First-principles data

r2SCAN+D4 predicts that LaZn3Bi2Sb (space group R3m) has an energy of formation of -0.33 eV per atom. r2SCANh gives Fe2In2Th4GePO10 (space group P4mm) an energy of formation of -2.79 eV per atom. r2SCAN+rVV10 gives Pd2PtHg5Te (space group P-4m2) an energy of formation of -0.16 eV per atom. r2SCAN meta-GGA gives Al2B5 (aluminum boride) (space group C2/m) an energy of formation of -0.03 eV per atom. r2SCAN meta-GGA predicts that LiMgRhH6 (lithium magnesium rhodium hydride) (space group F-43m) has an energy of formation of -0.41 eV per atom. r2SCAN meta-GGA predicts that Sc3AlCrN5 (scandium aluminum chromium nitride) (space group R3m) has an energy of formation of -1.73 eV per atom. r2SCAN meta-GGA predicts that Mo4CrFe3Pt8 (space group P4/mmm) has an energy of formation of -0.33 eV per atom. r2SCAN meta-GGA predicts that Na4Li7Cu3SiTe9 (space group C222_1) has an energy of formation of -0.79 eV per atom. r2SCAN+rVV10 gives TeO (space group P2_12_12_1) an energy of formation of -0.61 eV per atom. r2SCAN meta-GGA gives GaZr2MoN5 (gallium zirconium molybdenum nitride) (space group P1) an energy of formation of -1.17 eV per atom. r2SCAN+rVV10 predicts that Cu2AuSe2 (space group P21/c) has an energy of formation of -0.05 eV per atom. HSE06+D3 predicts that Cu3SnO5 (copper tin oxide) (space group P1) has an energy of formation of -0.95 eV per atom.